Simulation summary

Calculations on a lead substitutional on silicon in alpha-quartz SiO$_2$ (charge +1, spin 1/2, about C1 symmetry, nucleus: Si with 4 O at 1.58 to 1.70 Å, 1.7 Å from the atom with the most spin) with PBEsol on HSE06 geometries (remark: HSE06, which gave the structure, may spread the hole too far; the isotropic part lacks core polarization) yield an isotropic ²⁹Si hyperfine coupling a of 23.0 MHz and an axial ²⁹Si hyperfine coupling b (A∥ = a + 2b) of 0.24 MHz.

Calculations on a nitrogen–vacancy defect pair (N$_\text{O}$–v$_\text{O}$) in sinoite (Si$_2$N$_2$O) (charge 0, spin 1/2, about Cs symmetry, nucleus: Si with 4 N at 1.69 to 1.73 Å, 1.69 Å from the atom with the most spin, mean of 2 alike) with r²SCAN on HSE06 geometries (remark: the isotropic part lacks core polarization) yield an isotropic ²⁹Si hyperfine coupling a of 33.0 MHz and an axial ²⁹Si hyperfine coupling b (A∥ = a + 2b) of -0.90 MHz.

Calculations on zirconium at an interstitial site in Si (charge +1, spin 3/2, about Td symmetry, nucleus: Si with 4 Si at 2.32 to 2.47 Å and 1 Zr at 2.53 Å, 2.53 Å from the atom with the most spin, mean of 4 alike) with r²SCAN on HSE06 geometries (remark: the isotropic part lacks core polarization) yield an isotropic ²⁹Si hyperfine coupling a of -0.87 MHz and an axial ²⁹Si hyperfine coupling b (A∥ = a + 2b) of -1.00 MHz.

Calculations on tungsten at an interstitial site in 4H-SiC (4H polytype, charge +3, spin 1/2, about Cs symmetry, nucleus: Si with 3 C at 1.75 to 1.91 Å and 1 W at 2.25 Å, 2.25 Å from the atom with the most spin) with r²SCAN on HSE06 geometries (remark: the isotropic part lacks core polarization) yield an isotropic ²⁹Si hyperfine coupling a of 8.39 MHz and an axial ²⁹Si hyperfine coupling b (A∥ = a + 2b) of 0.95 MHz.

Calculations on carbon at an interstitial site in zinc-blende SiGe (an ordered alloy, charge -1, spin 1/2, about Cs symmetry, nucleus: Si with 4 Ge at 2.38 to 2.40 Å, 5.74 Å from the atom with the most spin, mean of 4 alike) with DFT-HSE06 (remark: the isotropic part lacks core polarization) yield an isotropic ²⁹Si hyperfine coupling a of -20.9 MHz and an axial ²⁹Si hyperfine coupling b (A∥ = a + 2b) of -1.36 MHz.

With DFT-HSE06, we obtain for interstitial nitrogen in beta-Si$_3$N$_4$ (charge +2, spin 1/2, about Cs symmetry, nucleus: Si with 4 N at 1.68 to 1.94 Å, 2.48 Å from the atom with the most spin) (remark: the isotropic part lacks core polarization) an isotropic ²⁹Si hyperfine coupling a of -39.5 MHz and an axial ²⁹Si hyperfine coupling b (A∥ = a + 2b) of -7.93 MHz.